crystal  system  functional  remark  result
gaseous SF6⁻  doublet, anion of: sulfur hexafluoride  ωB97X-D3(BJ)  -  net Hirshfeld charge on the S atom 0.46 e; minimum Hirshfeld charge on a single F atom -0.37 e; most positive fluorine Hirshfeld atomic charge -0.17 e; S Hirshfeld spin population 0.25; lowest Hirshfeld spin population (N_α − N_β) on one F atom 0.03; highest Hirshfeld-partitioned spin population at a single F center 0.28
amorphous mixed oxide of indium, gallium and zinc in the atomic proportions 2:1:1  O atom (neighbours Ga at 1.86 Å (which has 4 O), In at 2.25 Å (4 O), Zn at 2.25 Å (4 O), In at 2.29 Å (6 O); 2.45 Å from the defect) at an O vacancy (charge 0; the missing O was bonded to 1 In, 1 Ga and 1 Zn; nearest metals Ga at 1.5 Å, In at 1.7 Å, Zn at 2.0 Å, Ga at 3.1 Å and Zn at 3.5 Å)  r²SCAN  such values missed their lab check; a learned potential made the glass  ¹⁷O quadrupolar coupling constant C_Q -2.66 MHz; quadrupole asymmetry parameter η 0.74